- interstitial O near the interface of HfO2 on GaN(0001), 5.4 Å into the GaN from interface 2, the N face, (000-1), of GaN against HfO2, bonded to 4 Ga at charge +2, bonded to 2 Ga + 1 N at charge 0: DFT (r2SCAN) (remark: one site in one model; includes a wider rearrangement of the stack; the defect moves or rebonds away from this site; the same calculation in HSE06 missed its lab check) effective correlation energy U (charge +1) -0.19 eV
- an S vacancy near the interface of amorphous SiO2 on monolayer MoS2, 1.5 Å into the monolayer MoS2 from interface 1, at a site bonded to 3 Mo: HSE06+D3(BJ) (remark: one site in one model; a broken-symmetry spin state; this method missed its lab check) effective correlation energy U (charge 0) 1.50 eV
- Ga vacancy near the pseudomorphic Al0.5Ga0.5N/GaN(0001) interface, 6.2 Å deep in GaN from interface 1, the Ga-polar (0001) face of GaN in contact with Al0.5Ga0.5N, 4-fold N coordinated: hybrid DFT (HSE06) (remark: one site in one model; the defect moves or rebonds away from this site; a broken-symmetry spin state; this method missed its lab check) effective correlation energy U (charge +2) 0.03 eV, effective correlation energy U (charge +1) -0.25 eV
- C on Hf's site near the interface of monoclinic HfO2(001) on amorphous SiO2, 0.4 Å into the monoclinic HfO2 from interface 2, at a site bonded to 7 O: hybrid DFT (HSE06) (remark: one site in one model; includes a wider rearrangement of the stack; its depth differs with its charge; this method missed its lab check) effective correlation energy U (charge -1) -1.92 eV
- interstitial oxygen near the interface between amorphous Al2O3 and bixbyite In2O3(001), 2.7 Å into the amorphous Al2O3 from interface 2, bonded to 1 Al + 1 In + 1 O at charge +2, bonded to 3 Al at charge -2: hybrid DFT (HSE06) (remark: one site in one model; the defect moves or rebonds away from this site; its depth differs with its charge; this method missed its lab check) effective correlation energy U (charge 0) 1.86 eV
- In interstitial near the amorphous Al2O3/amorphous InGa3Zn2O8 interface, 5.7 Å into the amorphous InGa3Zn2O8 from interface 2, bonded to 6 O at charge +3, bonded to 1 In + 3 O at charge +1: hybrid DFT (HSE06) (remark: one site in one model; not converged with the cell's size; this method missed its lab check) effective correlation energy U (charge +2) -1.14 eV
- a Ga vacancy near the interface of SiO2 on the polar faces of Al0.25Ga0.75N, 3.2 Å into the Al0.25Ga0.75N from interface 1, the metal face, (0001), of Al0.25Ga0.75N against SiO2, at a site bonded to 4 N: hybrid DFT (HSE06) (remark: one site in one model; not converged with the cell's size; this method missed its lab check) effective correlation energy U (charge -2) 0.84 eV
- interstitial O near the Al2SiO5/GaN(0001) interface, 1.3 Å into the GaN from interface 2, the N face, (000-1), of GaN against Al2SiO5, bonded to 4 Ga at charge +2, bonded to 3 Ga at charge -2: hybrid DFT (HSE06) (remark: one site in one model; includes a wider rearrangement of the stack; the defect moves or rebonds away from this site; its depth differs with its charge; this method missed its lab check) effective correlation energy U (charge +1) -0.46 eV
- interstitial H near the HfO2/Ga-terminated GaAs(001) interface, 0.1 Å into the GaAs from interface 2, the lower cation-terminated (001) face of GaAs against HfO2, bonded to 1 O at charge +1, bonded to 1 Ga + 1 Hf at charge -1: HISS (remark: one site in one model; the H stays a proton, with its electrons on the stack's own atoms; the same calculation in HSE06 missed its lab check) effective correlation energy U (charge 0) -0.41 eV
- interstitial H near the interface of HfO2/SiO2 on Si0.75Ge0.25(001) strained to Si, 1.4 Å into the amorphous SiO2 from interface 1, the upper (001) face of Si0.75Ge0.25 against SiO2, bonded to 2 Si at charge +1, bonded to 1 Si at charge -1: TASK (remark: one site in one model; its rebonding leaves an atom further out short of a bond; its depth differs with its charge; the same calculation in HSE06 missed its lab check) effective correlation energy U (charge 0) 0.63 eV
- interstitial O near the interface of SiO2 on 4H-SiC(11-20), 1.1 Å into the 4H-SiC from interface 2, bonded to 2 Si at charge 0, bonded to 2 Si at charge -2: HISS (remark: one site in one model; its rebonding leaves an atom further out short of a bond; the defect moves or rebonds away from this site; not converged with the cell's size; its depth differs with its charge; the same calculation in HSE06 missed its lab check) effective correlation energy U (charge -1) 0.84 eV
- interstitial Si near the interface of HfO2/SiO2 on Si(001), 1.7 Å into the amorphous SiO2 from interface 2, the first interface of SiO2 with HfO2, bonded to 2 O at charge +2, bonded to 3 O + 1 Si at charge 0: TASK (remark: one site in one model; includes a wider rearrangement of the stack; the defect moves or rebonds away from this site; not converged with the cell's size; the same calculation in HSE06 missed its lab check) effective correlation energy U (charge +1) -0.71 eV
- Ga vacancy near the interface of Si3N4 on polar Al0.25Ga0.75N, 5.8 Å deep in Al0.25Ga0.75N, measured from interface 1 (metal-polar (0001) face of Al0.25Ga0.75N against Si3N4), 4 N neighbours: HISS (remark: one site in one model; the same calculation in HSE06 missed its lab check) effective correlation energy U (charge -1) 0.59 eV, effective correlation energy U (charge -2) 0.39 eV
- interstitial O near the interface of amorphous HfO2 on amorphous InGa3Zn2O8, 0.7 Å into the amorphous HfO2 from interface 1, bonded to 1 O at charge +2, bonded to 2 Hf + 2 Zn at charge -2: DFT (r2SCAN) (remark: one site in one model; includes a wider rearrangement of the stack; not converged with the cell's size; its depth differs with its charge; the same calculation in HSE06 missed its lab check) effective correlation energy U (charge 0) 0.56 eV
- interstitial C defect in the near-interface region of an Al2O3/4H-SiC(0001) stack, 1.7 Å into the 4H-SiC from interface 2, the C face, (000-1), of 4H-SiC against Al2O3, bonded to 2 C at charge +2, bonded to 2 C + 1 Si at charge -2: HISS (remark: one site in one model; includes a wider rearrangement of the stack; the defect moves or rebonds away from this site; not converged with the cell's size; the same calculation in HSE06 missed its lab check) effective correlation energy U (charge +1) -0.54 eV, effective correlation energy U (charge 0) 0.82 eV, effective correlation energy U (charge -1) 1.28 eV
- substitutional zinc (Zn_Al) near the interface in an amorphous Al2O3-on-In3GaZn2O8 stack, both layers amorphous, d = 0.3 Å from interface 1 into a-Al2O3, local coordination 4 × O: TASK (remark: one site in one model; involves a charge at which the stack's own anions bond to each other; the same calculation in HSE06 missed its lab check) effective correlation energy U (charge 0) 1.08 eV
- interstitial O in amorphous InGaZnO4 (cooled at 270 K/ps), at a site where it rests at charge 0 as a peroxide ion, with O bonded to Zn at 2.01 Å, Zn at 2.05 Å, In at 2.34 Å, and O bonded to Zn at 2.06 Å, Ga at 2.14 Å: DD-PBE0 (remark: a learned potential made the glass; not checked against measurements, and a related check on crystals missed; a single hole may be bound too weakly; one site in one model; includes a lasting rearrangement of the glass; a lower form of another sort isn't counted) effective correlation energy U -0.93 eV
- O interstitial near the amorphous La2O3/amorphous SiO2 interface, d = 3.3 Å from interface 1 into a-La2O3, first shell: 3 La / 1 O (charge 0), 4 La (charge -2): TASK (remark: one site in one model; the defect moves or rebonds away from this site; not converged with the cell's size; the same calculation in HSE06 missed its lab check) effective correlation energy U (charge -1) -0.89 eV
- O interstitial in an amorphous Ga-Zn mixed oxide (Ga:Zn = 1:1 by moles of metal), at a site where it rests at charge 0 as a peroxide ion, with O bonded to Zn at 1.96 Å, Zn at 2.07 Å, and O bonded to Zn at 2.03 Å, Zn at 2.16 Å, Zn at 2.19 Å, Zn at 2.42 Å: DFT (r2SCAN) (remark: a learned potential made the glass; not checked against measurements, and a related check on crystals missed; a single hole may be bound too weakly; one site in one model; may include the glass's own relaxation; a lower form of another sort isn't counted) effective correlation energy U -0.12 eV
- As on In's site near the interface of HfO2 on In-terminated InAs(001), 3.5 Å into the InAs from interface 2, the lower cation-terminated (001) face of InAs against HfO2, at a site bonded to 4 As: HISS (remark: one site in one model; the same calculation in HSE06 missed its lab check) effective correlation energy U (charge +1) -0.11 eV
- a W vacancy near the interface of h-BN on monolayer WSe2, 3.2 Å into the monolayer WSe2 from interface 2, at a site bonded to 6 Se: HISS (remark: one site in one model; includes a wider rearrangement of the stack; the carrier is trapped on other atoms nearby; not converged with the cell's size; the same calculation in HSE06 missed its lab check) effective correlation energy U (charge 0) 0.53 eV, effective correlation energy U (charge -1) 0.64 eV, effective correlation energy U (charge -2) 0.77 eV
- interstitially incorporated O2 molecule in amorphous indium-zinc oxide (In:Zn molar ratio of 1:1), at a site beside a void where it rests at charge 0 as a triplet O2 molecule, with O bonded to no metal, and O bonded to In at 2.41 Å, In at 2.62 Å: DFT (r2SCAN) (remark: a learned potential made the glass; not checked against measurements, and a related check on crystals missed; one site in one model; in a larger cell the conduction band may take its electrons) effective correlation energy U 0.71 eV
- interstitial N atom in the vicinity of the SiO2/Si3N4 interface, 1.1 Å deep in a-SiO2 from interface 2, 1 N + 1 Si bonded in charge state +1, 3 Si bonded in charge state -3: HISS (remark: one site in one model; includes a wider rearrangement of the stack; the defect moves or rebonds away from this site; not converged with the cell's size; an unsure charge correction; the same calculation in HSE06 missed its lab check) effective correlation energy U (charge -2) -1.44 eV
- H_i in the interfacial region of HfO2 on Ge(001), 2.3 Å inside the Ge at interface 2, the lower (001) face against HfO2, bonds to 2 Ge in the +1 charge state and to 1 Ge in the -1 charge state: hybrid DFT (HSE06) (remark: one site in one model; its depth differs with its charge; this method missed its lab check) effective correlation energy U (charge 0) -1.36 eV